Calculated properties

Q: What does r²SCAN+rVV10//rev-vdW-DF2 give for the ligand dissociation step Pt(acac)2* → Pt(acac)* + acac* over Pt(111) (acac: acetylacetonate) (remark: this method puts whole depositions too far uphill)?
A: The reaction energy with each species adsorbed separately is 0.54 eV.

Task: estimate the DFT-HSE06 result for a Br-on-Ge substitution (BrGe) in tetragonal ordered Ge0.25Si0.75 (P-4m2, #115) (ordered alloy) (remark: a charge may not be stable; this method missed its lab check).
Answer: most positive thermodynamically stable charge state 2 e and lowest stable net charge 0.00 e